DFT results

Formula & System & Method & Remark & Result \\
\hline
corundum (Al$_2$O$_3$) & C–C defect pair (C$_{\mathrm{O}}$–C$_{\mathrm{O}}$), charge -2, C1 symmetry, local vibrational mode: the 2nd highest of 2 found about its light atoms, shared by the defect's C and C & RPBE at r2SCAN's lattice & its lab check passed, but had no case like this & vibrational frequency in the harmonic approximation 964 1/cm \\
wurtzite AlN alloyed with Ca and Ti at 8.33% and 8.33% of the cation sites, respectively & (0001) film, biaxial strain ε = +1%, one quasi-random cation arrangement in an Al$_{40}$Ca$_4$Ti$_4$N$_{48}$ cell & r2SCAN+rVV10 & - & effective coordination number around Al 3.9; average first-shell bond length of Al 1.904 Å; effective coordination number around Ca 4.0; average first-shell bond length of Ca 2.252 Å; effective coordination number around Ti 4.0; average first-shell bond length of Ti 1.945 Å \\
gallium zinc oxide (amorphous, 5 Ga per 1 Zn) & Ga atom (bonded to 5 O; 3.27 Å from the defect) at an O vacancy holding one H (charge -1; as H on metal; the missing O was bonded to 3 Ga; nearest metals Ga at 1.6 Å, Ga at 1.8 Å, Ga at 2.1 Å, Ga at 3.4 Å and Ga at 3.4 Å) & r²SCAN & such values missed their lab check; a learned potential made the glass; metals trap two of the electrons, and in HSE06 such forms are almost never as stable as charge +1; the sign means little, as η is near 1 & nuclear quadrupole coupling constant C_Q of ⁷¹Ga -12.1 MHz; electric-field-gradient (EFG) asymmetry η 0.97 \\
amorphous oxide with a metal composition of In:Ga:Zn = 3:1:2 & Ga atom (bonded to 4 O and 1 H; to 5 O without the defect; 1.91 Å from the defect) at an O vacancy holding one H (charge -1; as H on metal; the missing O was bonded to 2 In, 1 Ga and 1 Zn; nearest metals Zn at 1.9 Å, Ga at 2.0 Å, In at 2.1 Å, In at 2.4 Å and Ga at 3.4 Å) & r²SCAN & such values missed their lab check; a learned potential made the glass; it may ionize in a larger cell; metals trap two of the electrons, and in HSE06 such forms are almost never as stable as charge +1 & nuclear quadrupole coupling constant C_Q of ⁷¹Ga 9.6 MHz; electric-field-gradient (EFG) asymmetry η 0.88 \\
initially bare InP(110), after adsorbing 8.2 H per nm² & removal of one surface atom as InH(g), 1.47 nm² cell & RPBE//r2SCAN+rVV10 & not checked against measurements; an upper bound & lowest-energy removal cost among the sites examined, any ligands taken off the surface 2.98 eV \\
gas-phase ion-pair formation e⁻ + MoCl2(OMe) → MoCl2⁻ + OCH3⁺ (rearranged) + e⁻ & - & PBE0-D3(BJ)//ωB97X-D3(BJ) & not checked against measurements & 0 K thermochemical threshold energy 8.70 eV \\
gas-phase reaction SiH2(NEt2)2 + HF → SiHF(NEt2)2 + H2 & - & transition-state theory on ωB97M(2)//PBE0-D3(BJ) & not checked against measurements; the barrier from the reactants' complex may be much higher & base-10 logarithm of the per-molecule reaction rate in s⁻¹ at 200 °C and p(co-reactant) = 100 Pa -9.5; base-10 logarithm of the per-molecule reaction rate in s⁻¹ at 300 °C and p(co-reactant) = 100 Pa -7.5; base-10 logarithm of the per-molecule reaction rate in s⁻¹ at 400 °C and p(co-reactant) = 100 Pa -6.1 \\
amorphous InGaZnO4 (cooled at 270 K/ps) & In atom (with a share of the trapped electrons; neighbours O at 2.08, 2.13, 2.21 and 2.30 Å; nearest metal Zn at 2.96 Å; 1.92 Å from the defect) at an O vacancy (charge 0; the missing O was bonded to 2 In and 2 Zn; nearest metals Zn at 1.7 Å, In at 1.9 Å, In at 2.1 Å, Zn at 2.6 Å and Zn at 3.2 Å) & r²SCAN & such values missed their lab check, which had only other elements; a learned potential made the glass & QCC C_Q for In-115 243 MHz; electric-field-gradient (EFG) asymmetry η 0.42 \\